DFT results

cubic perovskite SrCoO3 in No. 221, opposite spins on successive (111) layers by DFT (PBE) => density 5.656 g/cm³, mean distance to the nearest neighbour 2.085 Å; vs measured: SrCoO3 (perovskite, Pm-3m): density = 5.605 g/cm³ (from unit-cell volume)